First-principles data

amorphous InGaZnO4, H atom (neighbours Zn at 1.62 Å (which has 2 O); nearest O at 2.93 and 2.94 Å; H at 1.80 Å) with the most spin in its sphere at an O vacancy holding two H (charge +1; as two H on metals; the missing O was bonded to 1 Ga and 2 Zn; nearest metals Zn at 1.7 Å, Zn at 2.6 Å, Ga at 3.5 Å, Zn at 3.5 Å and Zn at 3.5 Å) / LAK on r²SCAN geometries (remark: a learned potential made the glass; this form is never the stable one in HSE06) / isotropic ¹H hyperfine coupling: 717 MHz / principal ¹H hyperfine value (smallest in size): 714 MHz / principal ¹H hyperfine value (middle in size): 717 MHz / principal ¹H hyperfine value (largest in size): 722 MHz
amorphous gallium zinc oxide with an atomic Ga:Zn ratio of 5:1, H atom (nearest O at 0.989 and 2.92 Å; its O has Ga at 1.90 Å (which has 5 O), Ga at 1.96 Å (4 O)) at an O vacancy holding two H (charge +1; as one H on metal and a hydroxyl; the missing O was bonded to 3 Ga; nearest metals Ga at 1.8 Å, Ga at 1.9 Å, Ga at 2.3 Å, Zn at 2.8 Å and Ga at 3.0 Å) / LAK on r²SCAN geometries (remark: not checked against measurements; a learned potential made the glass; this form is never the stable one in HSE06) / isotropic ¹H hyperfine coupling: -19 MHz / principal ¹H hyperfine value (smallest in size): 29.7 MHz / principal ¹H hyperfine value (middle in size): -41.3 MHz / principal ¹H hyperfine value (largest in size): -45.4 MHz